Computed values

Compound	Symmetry	System	observed	Theory	Remark	Result
NdN	F-43m, #216	-	NdN (Fm-3m): density 7.693 g/cm³ (X-ray)	r2SCAN	-	crystallographic density Dx 6.30 g/cm3
Na2Si3O7	C2/c, #15	compare: mixture	-	BEEF-vdW against the same mixture	-	BEEF-vdW decomposition energy ΔEd (compound minus competing-phase mixture) 108 meV/atom
CuNi3Te8	P-3m1, #164	-	-	LDA	-	modulus of rigidity 34 GPa; modulus of elasticity 88 GPa
(211) Mo3PtN surface	Pm-3m, #221	-	-	r2SCAN	-	surface energy 2.48 J/m²
Cs3Bi2Cu3O6	R-3m, #166	-	-	HSE06	-	mean atomic volume 24.4 Å³ per atom
ordered CsRbBa0.5Sr0.5ThO4	Pma2, #28	-	-	r2SCAN	-	crystallographic density Dx 6.25 g/cm3; energy relative to competing phases -17 meV/atom; crystal binding energy relative to isolated atoms 5.36 eV per atom
KSn2I4Cl	Cmcm	(001) surface	-	r2SCAN	-	surface energy 0.08 J/m²
Zn2AlPN4	I-4	(110) surface	-	r2SCAN	may be polar	surface energy 2.47 J/m²
Ba3Cr4P4	I4/mmm	-	-	r2SCAN+rVV10	-	modulus of rigidity 17 GPa; modulus of elasticity 43 GPa
(011) Y3Ni2RhAs3 surface	Cmcm, #63	no spin	-	r2SCAN	-	surface energy 1.24 J/m²
Sn3SbI5Cl4	P-1, #2	-	-	HSE06+D3	-	calculated band gap 2.90 eV
ScSeS	C2/m, #12	neutral V_Sc	-	r2SCAN	-	M_tot(with vacancy) − M_tot(pristine) 0.00 Bohr magnetons